DFT results

Compound  Symmetry  System  Theory  Remark  Result
Co6Ga5Ge  Cmmm  -  DFT-PBEsol  -  longitudinal wave speed cL in a polycrystal 5.508 km s⁻¹; vt (polycrystal) 2.614 km s⁻¹; Debye temperature derived from elastic moduli 387.8 K
Sc3RuAl3Sn2  P-62m  W replacing Sc, site fraction 1/9  DFT (r2SCAN)  -  a-axis lattice constant 6.911 angstrom; length of lattice vector c 4.143 angstrom; mean dopant–neighbour distance over the 11 closest atoms 3.043 angstrom; relative change in mean atomic volume -1.570 %
MoSi2-type Ti2Pd  I4/mmm  Mo substituting for Ti, 1 in 18  DFT (r2SCAN)  -  D(E) averaged from about 0.4 eV below to about 0.4 eV above EF 0.767 states/eV per atom
TiNbSi  P-62m  (10-10) surface plane, 5.9 Å thin film  DFT-PBEsol  -  workfunction 4.01 eV
IrB3  P63/mmc  (11-20) surface, 7.3 Å film  DFT (r2SCAN)  -  D(E) averaged from about 0.2 eV below to about 0.2 eV above EF 0.400 states/eV per atom
CaGa4O7  C2/c  Hg substituting for Ga (site 2 of 2), 1 in 8  PBEsol+D3(BJ)  -  total spin moment ms of the cell 0.999 μ_B; max. atomic spin moment ms 0.369 μ_B
Ca2Pt2GaSn3  Cm  neutral Ga-on-Pt antisite defect (next to 3 Ca, 2 Ga and 4 Sn), 32 atoms per supercell, pure elements as reference  AM05  doubtful: it includes the strain energy of another functional's geometry  E_form 1.57 eV
InAl2P3  C2/m  -  DFT-PBEsol  -  average volume per atom 22.4 Å3/atom
Pd3Au2Al  Cmmm  (0 1 0) surface plane, 18.6 Å thin film  DFT (r2SCAN)  -  D(E) averaged from about 0.2 eV below to about 0.2 eV above EF 0.281 states/eV per atom
ScPtNiSn  F-43m  neutral Sn vacancy, 32-atom cell, from the pure elements  BEEF-vdW  doubtful: it includes the strain energy of another functional's geometry  E_form 2.04 eV
GaBAsSb  Pmm2  neutral Sb-on-Ga antisite, 32-atom cell, from the pure elements  PET-MAD-S 1.6 (machine-learned potential)  -  E_form 2.53 eV
PdAuSn4  P4/mmm  -  hybrid DFT (HSE06)  -  D(E) averaged from about 0.4 eV below to about 0.4 eV above EF 0.364 states/eV per atom
Ta4NbV3W4Mo4  Amm2  -  DFT (r2SCAN)  -  enthalpy of formation -0.09 eV/atom
Ga5NP3As  R3m  (11-20) surface plane, 3.8 Å thin film  DFT-PBEsol  -  surface energy 0.48 J/m2
Na2ZnO2  P21/c  -  DFT (LDA)  -  calculated maximum gap around the Fermi energy 1.481 eV; calculated energy gap between occupied and unoccupied states 1.481 eV
Mo3Cr4  I4/mmm  (1 1 0) surface plane, 6.3 Å thin film  DFT (r2SCAN)  -  workfunction 4.74 eV
L12 TaRh3  -  (1 1 1) surface plane, 4.4 Å thin film  DFT-PBEsol  -  workfunction 4.98 eV
MgVN2  R-3m  (10-10) surface, 6.7 Å film  mBEEF  -  VBM depth below vacuum 4.58 eV
Ni4Cu  I4/m  (1 1 0) surface plane, 11.7 Å thin film  HSE12s  -  calculated band gap 0.00 eV
Zr2Ti5N7  R-3m  Pb replacing Ti (site 3 of 3), doped with 20% lead  MS1  -  D(E) averaged from about 0.4 eV below to about 0.4 eV above EF 0.273 states/eV per atom
Mn2RuC6N6  P-31m  neutral H at an interstitial site, 30-atom host supercell  PBEsol+DMFT  -  max. long-lived d moment (PM state) 4.792 μ_B; largest instantaneous d-shell moment m_inst 4.814 μ_B
NiInSn  F-43m  -  DFT (LDA)  -  D(E) averaged from about 0.4 eV below to about 0.4 eV above EF 0.397 states/eV per atom
LaRh6Ge3As  P-6m2  Ga replacing Ge, site fraction 1/9  HSEsol  -  D(E) averaged from about 0.4 eV below to about 0.4 eV above EF 0.257 states/eV per atom
CoAuSn4  R-3m  (10-10) surface plane, 7.7 Å thin film  SevenNet-0 (machine-learned potential)  -  surface energy 0.55 J/m2
La2RuSi  R3m  (11-20) surface plane, 8.4 Å thin film  optB88-vdW  doubtful: it includes the strain energy of another functional's geometry  surface energy 1.03 J/m2
LaNiGe2  Pnma  (0 0 1) surface plane, 5.2 Å thin film  hybrid DFT (HSE06)  -  calculated band gap 0.00 eV
SnZnO2  P-1  (001) surface, 4.4 Å film  hybrid DFT (HSE06)  -  calculated min. direct gap 3.451 eV
TaFe4Au  F-43m  Cd replacing Au, site fraction 1/4  DFT-PBEsol  -  D(E) averaged from about 0.4 eV below to about 0.4 eV above EF 0.781 states/eV per atom; spin polarisation of the electronic states near the Fermi level -16.58 %; total spin moment ms of the cell 24.64 μ_B; max. atomic spin moment ms 1.678 μ_B
Cs4RhO4  I4/m  -  SCAN+rVV10  not the ground state  net spin moment 0.33 Bohr magnetons per atom
Hf3ZrN4  P-6m2  neutral Zr vacancy, 32-atom cell  DFT-PBEsol  -  D(E) averaged from about 0.4 eV below to about 0.4 eV above EF 0.251 states/eV per atom
ScMoC2  P6_3/mmc  (11-20) surface plane, 7.8 Å thin film  mBEEF  -  D(E) averaged from about 0.2 eV below to about 0.2 eV above EF 0.526 states/eV per atom
SrCrMn2F8  Cmmm  -  r2SCAN+rVV10  not the ground state  max. atomic spin moment ms 4.430 μ_B